Computed values

Calculations on Sc2TiO5 (scandium titanium oxide) (No. 36) with DD-RSH-CAM yield a computed largest E_g near the Fermi energy of 6.622 eV and a computed energy gap between occupied and unoccupied states of 6.622 eV.

Calculations on neutral Ca_{i} in Ca4Sb2S (No. 122) (28 atoms per supercell) with HSE06 (remark: doubtful: the moment doesn't fit the electron count, so bands are partly filled on this k-mesh) yield a computed largest E_g near the Fermi energy of 1.264 eV, a computed energy gap between occupied and unoccupied states of 0.000 eV, a total spin magnetic moment of the cell of 1 Bohr magnetons and a largest atomic spin magnetic moment of 0.114 Bohr magnetons.

With HSE06, we obtain for a neutral H interstitial in Rb2KAs (P63/mmc) (32-atom cell) a computed largest E_g near the Fermi energy of 0.764 eV and a computed energy gap between occupied and unoccupied states of 0.000 eV.

With HSE06, we obtain for CdZn5S3Se3 (No. 8) a computed largest E_g near the Fermi energy of 2.481 eV and a computed energy gap between occupied and unoccupied states of 2.481 eV.

As measured, undoped AlN (2H, P63mc) has a band gap of 6.2 eV (300 K). With M06-SX, we obtain for Ru substituting for Al in wurtzite AlN (P63mc) (1 in 36) (remark: doubtful) a computed largest E_g near the Fermi energy of 1.732 eV.

With r²SCAN-L, we obtain for InAlBP3 (No. 156) a computed largest E_g near the Fermi energy of 0.294 eV and a computed energy gap between occupied and unoccupied states of 0.294 eV.

Calculations on Bi substituting for Pb in YCuPbS3 (Pnma) (1 in 8) with PBEsol0 (remark: doubtful) yield a computed largest E_g near the Fermi energy of 1.263 eV.

Calculations on a neutral Ga vacancy (site 1 of 2) in In2GaP3 (Cm) (36-atom cell) with HSE06 yield a computed largest E_g near the Fermi energy of 1.483 eV and a computed energy gap between occupied and unoccupied states of 0.000 eV.

With PBEsol, we obtain for a neutral Fr vacancy in FrLiPo (P4/nmm) (24-atom cell) a computed largest E_g near the Fermi energy of 1.362 eV and a computed energy gap between occupied and unoccupied states of 0.000 eV.

Calculations on a neutral Y-on-In antisite (site 1 of 2) in YSc3In2N6 (P3m1) (48-atom cell) with HSE06 yield a computed largest E_g near the Fermi energy of 1.573 eV and a computed energy gap between occupied and unoccupied states of 1.573 eV.

With r²SCAN+D3(BJ), we obtain for neutral V_{Te} (next to 1 Bi and 2 Sb) in Bi3SbS2Te4 (No. 1) (30 atoms per supercell) a computed largest E_g near the Fermi energy of 0.660 eV and a computed energy gap between occupied and unoccupied states of 0.660 eV.

In experiments on MgSiP2 (I-42d), the band gap is 2.03 eV (chalcopyrite). Calculations on chalcopyrite magnesium silicon diphosphide with DD-r²SCANH yield a computed largest E_g near the Fermi energy of 2.224 eV and a computed energy gap between occupied and unoccupied states of 2.224 eV.